Computed values

r²SCAN predicts that CoNiSi<sub>2</sub> (P2<sub>1</sub>) has a density of states within about 0.2 eV of the Fermi energy of 0.399 states/eV per atom.
WC predicts that tetragonal MoB (+3% biaxial strain in the (100) plane) has a density of states within about 0.2 eV of the Fermi energy of 0.382 states/eV per atom.
PBEsol gives Ta<sub>2</sub>S<sub>5</sub> (I4/mmm) a density of states within about 0.2 eV of the Fermi energy of 0.419 states/eV per atom.
revTPSS gives TaVSe<sub>5</sub> (I4mm) (at 8 GPa) a density of states within about 0.2 eV of the Fermi energy of 0.553 states/eV per atom.
PW91 gives NiPt2 (Fm-3m) a density of states within about 0.2 eV of the Fermi energy of 1.405 states/eV per atom, a ⟨v<sub>F</sub>⟩ of 2.263 10⁵ m/s, a spin polarisation in the vicinity of the Fermi level of -24.76 % and a largest single-site spin moment (m<sub>max</sub>) of 0.758 μ_B.
PBEsol gives B2 NiAl (Pm-3m) a density of states within about 0.2 eV of the Fermi energy of 0.411 states/eV per atom, a ⟨v<sub>F</sub>⟩ of 7.405 10⁵ m/s, a polarization-averaged intraband plasma energy of 7.267 eV and a product of resistivity and electron mean free path, averaged over directions of 7.243 10⁻¹⁶ Ω m².
LDA predicts that TaSnS<sub>4</sub> (P-3m1) has a density of states within about 0.2 eV of the Fermi energy of 0.318 states/eV per atom.
LDA predicts that FePtNi<sub>2</sub> (Pmmm) (remark: doubtful) has a density of states within about 0.2 eV of the Fermi energy of 1.195 states/eV per atom.